First-principles data

HSE06 gives La5Ru2 [No. 2] an electronic density of states near the Fermi level (within about 0.4 eV) of 0.744 states/eV per atom.

OFR2 gives SrPd2Sb [No. 62] (remark: doubtful: it includes the strain energy of another functional's geometry) a formation enthalpy of -0.78 eV atom⁻¹.

r2SCAN gives the (100) RbK2NbO4 surface [No. 121] (5.9 Å thick) a conduction band minimum below the vacuum level of 0.76 eV.

r2SCAN predicts that the (001) MgRh2Si surface [No. 63] (7.0 Å thick) has a surface energy σ of 1.97 J/m².

LDA predicts that a neutral Si interstitial in SnSi15 [P3m1] (64-atom cell) (remark: doubtful: a label or description may not fit the structure that was computed) has an electronic density of states near the Fermi level (within about 0.4 eV) of 0.110 states/eV per atom.

PBEsol+D3(BJ) predicts that a neutral Na vacancy defect (Vac_{Na}) in Rb2NaAlH6 [No. 225] (40-atom supercell, referenced to the pure elements) (remark: doubtful: it includes the strain energy of another functional's geometry) has a formation enthalpy of 2.73 eV.

r²SCAN+SOC predicts that Sb incorporated on the Sn sublattice (Sb_{Sn}) (next to 3 Ni and 3 Pd) in PdAuNiSn2 [No. 156] (1/12 substitution) (remark: doubtful: it includes the strain energy of another functional's geometry) has an energy of substitution of 0.36 eV.

HISS gives Bi incorporated on the Ni sublattice (Bi_{Ni}) in PdNiGe [No. 129] (1/8 substitution) an electronic density of states near the Fermi level (within about 0.4 eV) of 0.326 states/eV per atom.